Compound	Symmetry	Method	Remark	top zone-centre optical mode [cm-1]
ZrRu6P4	P-6m2	DFT (PBEsol)	without LO-TO splitting	467